Calculated properties

At the SCAN level, WTeO6 (P2/m) (remark: doubtful: it includes the strain energy of another functional's geometry) shows a total-energy difference E − E(ordered Cmmm) of 7.151 meV atom⁻¹.